Computed values

crystal; system; functional; remark; transition-state energy (relative to the separated reactants) [eV]
clean (100) surface of TiN; "reaction [C8H17S]* + MoO2Cl2 → Cl* + [C8H17S]MoO2Cl* at a full inhibitor layer of 1-octanethiol (bound by OctSH → C8H17S* + ½ H2; 5.6 per nm²), less one molecule per cell,, cell footprint 1.78 nm²"; optB88-vdW//r²SCAN+rVV10; "not checked against measurements; the reference layer relaxed to a lower form; the top may be a constrained point on the way into the layer; the top of the way in, as none of the reaction's own was located"; -0.06